Simulation summary

TaMo2 in No. 139, in the unit cell of TaNi2 / GGA-PBE / density of states within about 0.2 eV of the Fermi energy: 0.606 states/eV per atom / Fermi velocity averaged over the Fermi surface: 7.173 10⁵ m/s